Computed values

1. ZrW$_2$MoS$_8$ in Pmm2, #25: r²SCAN+D3(BJ) volume 18.9 Å³/atom